| Crystal | Space group | System | Method | Remark | Result |
|---|---|---|---|---|---|
| BaCaTi2O6 | P4/mmm | - | CHGNet 0.3.0 (machine-learned potential) | - | volume 12.4 Å3/atom |
| TiAgAl2 | P4/mmm, #123 | at 4.5 GPa | PBE | without LO-TO splitting | highest-frequency Γ mode without LO–TO splitting 344 1/cm |